Crystal & Space group & Case & Functional & Result \\
\hline
MgZn3O4 & P3m1 & uniaxial strain ∥ [0001]: -3%, transverse dimensions constant & PBE & average nearest-neighbor distance 1.980 Å; minimum first-shell distance around O 1.969 Å; largest O–ligand distance in the first coordination shell 2.002 Å \\
Fe3CoB2 & Fmm2 & -0.8% biaxial strain in the (010) plane & LDA & unit-cell edge length a 4.056 Å; b-axis lattice constant 6.961 Å; c-axis length 6.945 Å; theoretical density 8.405 g/cm^3; average nearest-neighbor distance 2.076 Å; minimum first-shell distance around B 2.028 Å \\